Calculated properties

DFT-r2SCAN gives KNO (C2/m, monoclinic) a density of 2.45 g/cm³, an energy above competing phases of 22 meV/atom and a cohesive energy of 3.67 eV/atom.

DFT-r2SCAN predicts that SnPd2Mg (Cmcm, orthorhombic) has a density of 8.37 g/cm³, an energy above competing phases of 101 meV/atom, a cohesive energy of 3.86 eV/atom and a states at Fermi level of 0.27 per eV per atom.

DFT-r2SCAN predicts that Ta3Ti4Sc3O20 (Cmmm, orthorhombic) has a density of 5.85 g/cm³, an energy above competing phases of 29 meV/atom and a cohesive energy of 7.11 eV/atom.

DFT-r2SCAN predicts that Ga2PtLi2 (R-3m, rhombohedral) has a density of 8.23 g/cm³, an energy above competing phases of -32 meV/atom, a cohesive energy of 3.57 eV/atom and a states at Fermi level of 0.24 per eV per atom.

r2SCAN+rVV10 gives RhCuRb2Br6 (I4/m, tetragonal) a density of 5.00 g/cm³ and a cohesive energy of 3.14 eV/atom.

DFT-r2SCAN predicts that ScSiB3O8 (Pna21, orthorhombic) has a density of 3.35 g/cm³ and a cohesive energy of 6.74 eV/atom.

DFT-r2SCAN predicts that Na3Sm2B3O9 (Ama2, orthorhombic) has a density of 4.62 g/cm³ and an energy above competing phases of -6 meV/atom.

DFT-r2SCAN predicts that Al4Sr (I4/mmm, tetragonal) has a density of 2.92 g/cm³, an energy above competing phases of -76 meV/atom, a cohesive energy of 3.49 eV/atom and a states at Fermi level of 0.25 per eV per atom. Experimentally, it has a density of 2.948 g/cm³ (X-ray density).

r2SCAN+rVV10 predicts that Cu3KSe2 (C2/m, monoclinic) has a density of 5.60 g/cm³, an energy above competing phases of 25 meV/atom and a cohesive energy of 3.63 eV/atom.

DFT-r2SCAN predicts that Ga3Rb (I-4m2, tetragonal) has a density of 4.95 g/cm³, an energy above competing phases of -49 meV/atom and a cohesive energy of 2.54 eV/atom.

DFT-r2SCAN gives Sr2HgF6 (Immm) a density of 5.82 g/cm³, an energy above competing phases of 7 meV/atom and a cohesive energy of 4.39 eV/atom.

DFT-r2SCAN predicts that B1 yttrium monosulfide has a density of 4.76 g/cm³, an energy above competing phases of -45 meV/atom and a states at Fermi level of 0.45 per eV per atom. In the lab, it shows a density of 4.95 g/cm³.

r2SCAN+rVV10 gives Rb2NO2Cl (Amm2, orthorhombic) a density of 3.23 g/cm³, an energy above competing phases of 25 meV/atom and a cohesive energy of 3.67 eV/atom.

DFT-r2SCAN predicts that Hf10In3Sb3 (P-62m) has a density of 11.91 g/cm³, an energy above competing phases of 19 meV/atom, a cohesive energy of 5.31 eV/atom and a states at Fermi level of 0.45 per eV per atom.

r2SCAN+rVV10 predicts that AcN (actinium nitride) (Fm-3m, cubic) has a density of 9.54 g/cm³, an energy above competing phases of -165 meV/atom, a cohesive energy of 5.67 eV/atom and a states at Fermi level of 0.06 per eV per atom.

DFT-r2SCAN predicts that XeIBr (P21/c, monoclinic) has a density of 3.58 g/cm³, an energy above competing phases of 10 meV/atom and a cohesive energy of 0.92 eV/atom.